Task: estimate the r2SCAN+rVV10 result for vacancy-compensated Ti-doped rocksalt ZnO (Ti on 4.17% and vacancies on 4.17% of all cation sites) (stress-free, Zn44Ti2O48 SQS supercell, one configuration).
Answer: mean net Bader charge of Ti 2.30 e, mean net Bader charge of Zn 1.34 e and mean net Bader charge of O -1.32 e

Q: What does PBE0-D3(BJ)/SMD//B3LYP-D4 give for the Si-H cleavage reaction between the OH⁻ anion and SiGe in aqueous media (cluster model: SiH(GeH3)(OH)-H) (explicit solvation by 3 further H2O, 1 mol dm⁻³ etchant, by an associative mechanism) (remark: this method missed its lab check)?
A: The Gibbs free energy of the reactant complex relative to the separated reactants at 25 °C is -15.6 kJ/mol, the ΔG‡(TS1) vs. separated reactants (Si–O formation, 25 °C) is 44.2 kJ/mol, the relative Gibbs energy of intermediate 1 (adduct, 25 °C, separated reactants = 0) is 7.4 kJ/mol, the Gibbs energy of the Si–H cleavage transition state (TS2) at 25 °C measured from the reactants at infinite separation is 38.1 kJ/mol, the relative free energy of the bond-cleaved second intermediate bearing a new group on its center (25 °C, sum of isolated reactants set to zero) is 10.7 kJ/mol and the ΔG(TS3, H transfer) vs. separated reactants at 25 °C is 14.8 kJ/mol.

Task: estimate the ωB97M-V/SMD//B3LYP-D4 result for the Y-O bond-breaking step in the wet etch of Y(OH)2(H2O)-OSi(OH)3 (cluster model of Y silicate) by aqueous H2O2 (O-O bond retained) (3 additional explicit waters, etchant concentration 1 mol/L, via initial coordination of the entering group to the metal) (remark: this method missed its lab check; the metal has fewer neighbors than in many solids, so may react far more easily than its film; the metal may hold too few waters; ωB97M-V's barriers on metals are below measured ones; forms with a further bridge, which can be much lower, were left out).
Answer: Gibbs free energy barrier at 25 °C (largest rise from the reactants or any preceding minimum) 34.9 kJ/mol and common logarithm of the transition-state theory (TST) rate per bond per second in 1 molar etchant at 25 °C 6.7

Task: estimate the RPBE//r2SCAN+rVV10 result for the reaction AgI* → Ag vacancy + AgI(g) at a top Ag atom (originally bonded to 4 Cl) on AgCl(100) slab (cell area 1.81 nm²) (remark: not checked against measurements; the whole slab distorted, so it may not be the real surface).
Answer: energy cost of releasing the etch product from the surface into the gas phase 0.71 eV

Q: What does DFT (r2SCAN) give for a Ga atom (bonded to 4 O; 3.59 Å from the defect) at an O vacancy (charge +2; the missing O was bonded to 2 In, 1 Ga and 1 Zn; nearest metals In at 2.3 Å, In at 2.3 Å, Ga at 2.3 Å, Zn at 2.4 Å and Ga at 3.6 Å) in In-Ga-Zn oxide (amorphous, 3:2:1 metal atomic ratio) (remark: not checked against measurements; a learned potential made the glass; includes a lasting rearrangement of the glass; without the cell's charged background, about 0.2 eV higher per unit of positive charge; with the core hole its sign may differ)?
A: The Ga 1s binding energy shift in the initial-state approximation, relative to the Ga mean in the pristine film is 0.77 eV and the initial-state Ga 1s core-level shift (CLS) from the same atom's binding energy in the pristine structure is 0.48 eV.

Q: What does RPBE//r2SCAN+rVV10 give for the reaction Ga(CH3)3(g) → Ga(CH3)2* + CH3* (dissociative adsorption; Ga(CH3)2 goes to the As atom and CH3 to the In atom) at two bonded surface atoms (bare In and bare As) on clean GaAs(110) (1.35 nm² cell) (remark: not checked against measurements; the adsorbed state is at another site)?
A: The adsorption energy before reaction (negative if bound) is 0.24 eV.

Q: What does r2SCAN+rVV10 give for the reaction Mg-O + NH3 → Mg-NH2 + H-O of one molecule with one Mg-O bond in non-crystalline MgSiO3 (saddle-point configuration, typical Mg–O bond 1.96 Å, attacked Mg with 4 O, leaving O bonded to 1 Si and 3 Mg, angles to the bond 90°, 95° and 156°) (remark: a learned potential made the glass; other bonds change too; the attacked bond doesn't fully break)?
A: The Bader charge on the attacked Mg atom is 1.70 e, the net Bader charge on the departing O is -1.49 e, the q_Bader(N of the molecule) is -1.58 e and the Bader charge of the transferred hydrogen is 0.61 e.

Task: estimate the rev-vdW-DF2 result for an ordered monolayer of the sulfonic acid C4H10O3S (R-SO3H → RSO3* + H*, R = butyl, H* on a surface anion) on bare GaN(10-10) surface (2.43 molecules/nm², 2 per cell) (remark: this kind of calculation missed its lab check; such tilts were far too large).
Answer: mean chain tilt from the substrate normal 66.5 °

Task: estimate the PBEsol on r2SCAN+rVV10 geometries result for a zero-bias junction of FE ZrO2(001) (Pca2_1) with Ti-terminated TiN(111) on both sides (8 cation planes thick, rock-salt TiN strained to fit the film, abrupt single-domain model, polarization counted from cubic fluorite, with 1/2 O removed and 1/2 N added for each outermost cation at its top interface, at the top electrode) (remark: the same calculation in r2SCAN+rVV10 missed its lab check; a band edge is near the Fermi level in r2SCAN+rVV10, so carriers may spill into the film; electrons in the film probably pin an interface's barrier; includes any change in the interface's bonding).
Answer: change in the interfacial barrier EC − EF on ferroelectric switching (P away from minus toward the electrode) 0.62 eV

Task: estimate the RPBE on rescaled r2SCAN geometries result for a free-standing 0.8 nm thick (11-20) film of Ni2Al3 [P-3m1] (4 atomic layers, 300 K, current along [0001]) (remark: not checked against measurements).
Answer: width-normalized ballistic conductance at ΔEF = -0.2 eV 7.13 G₀/nm, width-normalized ballistic conductance at ΔEF = -0.1 eV 6.55 G₀/nm, width-normalized ballistic conductance at ΔEF = +0.1 eV 6.60 G₀/nm and width-normalized ballistic conductance at ΔEF = +0.2 eV 6.54 G₀/nm

Task: estimate the HSE06 ΔSCF on r2SCAN+rVV10 geometries result for a Zn atom (in C2H5Zn; bonded to C, and to O of the surface) of the adsorbed product of the step O-H* + ZnEt2 → O-ZnEt* + C2H6 on dimerized (100) face of Si0.5Ge0.5, each dimer carrying OH on its silicon atom and H on its germanium atom, with the OH groups zigzagging from side to side along the row (adsorbed at a surface density of 0.82 × 10¹⁴ per cm²) (remark: its lab check passed, but had no case like this; one random arrangement of the alloy; its calibration, in a metal, may not carry over; the product may have lower forms).
Answer: BE(Zn 2p3/2) relative to E_vac of the surface prior to adsorption (single-line experimental calibration) 1027.59 eV

Q: What does hybrid DFT (HSE06) give for the N–Mg complex (NC–MgSi) in 4H-SiC [P63mc] (4H polytype, charge 0, spin 1/2, on the hexagonal site of C and the quasi-cubic site of Si, about C1 symmetry, nucleus: Si with 4 C at 1.85 to 1.88 Å, 1.85 Å from the atom with the most spin, mean of 2 alike) (remark: the isotropic part lacks core polarization)?
A: The weakest principal silicon-29 hyperfine coupling is 26.2 MHz, the intermediate-magnitude principal value of the ²⁹Si hyperfine tensor is 27.7 MHz and the largest-magnitude principal value of the ²⁹Si hyperfine tensor is 28.9 MHz.

Task: estimate the PBEsol ΔSCF on r2SCAN+rVV10 geometries result for a Si atom (in a molecule with no bond to the surface; bonded to N and 3 C; one of 2 alike) of intact adsorbed SiMe3(NHSiMe3) on bare MgO(100) surface (adsorbed at a surface density of 0.71 × 10¹⁴ per cm²) (remark: its lab check passed, but had no case like this).
Answer: BE(Si 2p3/2) relative to E_vac of the surface prior to adsorption (single-line experimental calibration) 105.37 eV

Task: estimate the DFT (r2SCAN) result for Co_i in amorphous Al3O3N (charge q = 0, average of all cells) (remark: a learned potential made the glass).
Answer: Bader charge of Co at the start of migration -0.07 e, N↑ − N↓ in the initial state of migration 1 μ_B, first-neighbor distance of Co at the starting point of the migration path 1.89 Å and elastic strain energy of the glass network at the start of migration 2.25 eV

Q: What does DFT-PBEsol give for the band of the Al-O stretch of O bonded to Al, Ga and In (mixed with the In-O stretch of O bonded to Al, Ga and In; one mode per cell) at the reacting site before the step O-AlMe(OiPr)* + H2O → O-Al(OH)(OiPr)* + CH4 (earlier: AlMe2(OiPr) monomer binds at O-H and loses Me as CH4) on amorphous InGaZnO4 with a surface OH density of 6.9 nm⁻² (simulation cell of 1.2 nm²) (remark: not checked against measurements; one small patch, and a learned potential made the glass; rough, from few k-points)?
A: The infrared intensity per cell, sum of the two in-plane polarizations is 790 km/mol.

Task: estimate the r2SCAN+rVV10 result for the removal of one surface atom as Ir(g) on Ir(100) + 0.9 I/nm² (adsorbed on the bare surface) (cell area 1.18 nm²) (remark: not checked against measurements; an upper bound).
Answer: E_removal (easiest site found, any ligands from the surface) 8.11 eV